Computed values

[r²SCAN+rVV10] NH2/NH-terminated β-Si3N4(0001) (6.0 NH2 nm⁻², 6.0 NH nm⁻²), band of the antisymmetric N-H stretch of weakly hydrogen-bonded NH2 bonded to Si (5 modes per cell) at the reacting site after the step N-H* + MoF6 → N-MoF5* + HF, slab model with a cell area of 1.5 nm² (remark: such values missed their lab check in r2SCAN+rVV10; other bonds also changed, which the equation doesn't show; the product may have lower forms): ω_harm (lowest mode of the band) = 3586 cm^-1, harmonic vibrational frequency of the band's highest mode = 3634 cm^-1
[r²SCAN+rVV10] Ge(111), with one H on each top Ge atom, band of the bend of GeH bonded to three Ge (8 modes per cell) at the reacting site after the step Ge-H* + SiMe3(NMe2) → Ge-SiMe3* + HNMe2, 1.2 nm² cell (remark: the product may have lower forms): ω_harm (lowest mode of the band) = 566 cm^-1, harmonic vibrational frequency of the band's highest mode = 608 cm^-1
[r²SCAN+rVV10] OH-terminated α-cristobalite SiO2(101) with 4.9 single Si-OH groups per nm², band of the bend of CH bonded to two C and Ru (mixed with the C-C stretch of CH bonded to two C and Ru; the highest in wavenumber of 5 such; 2 modes per cell) at the reacting site before the step O-Ru(C5H5)* + H2O → O-Ru(OH)* + CpH (earlier: RuCp2 binds at O-H and loses Cp as CpH), slab model with a cell area of 1.6 nm² (remark: such values missed their lab check in r2SCAN+rVV10): ω_harm (lowest mode of the band) = 1407 cm^-1, harmonic vibrational frequency of the band's highest mode = 1427 cm^-1
[r²SCAN+rVV10] H-saturated Si(100)-2×1 (two H per dimer, one on each Si), band of the bend of SiH bonded to three Si (12 modes per cell) at the reacting site before the step Si-H* + Ru(EtCp)(dmpd) → Si-Ru(EtCp)* + Hdmpd (dmpd = 2,4-dimethylpentadienyl), slab model with a cell area of 1.2 nm²: ω_harm (lowest mode of the band) = 597 cm^-1, harmonic vibrational frequency of the band's highest mode = 639 cm^-1